Crystal & Space group & Method & Hole mass in the heaviest direction [mₑ] & Holes' distance to the next band at their edge [eV] & Electrons' least distance to the next band, among the states near their edge [eV] & Holes' least distance to the next band, among the states near their edge [eV] \\
\hline
Na$_{2}$PbF$_{6}$ (sodium hexafluoroplumbate) & P$\bar{3}$1m, No. 162 & r2SCAN+rVV10 & 26.7 & 0.00 & 5.00 & 0.00 \\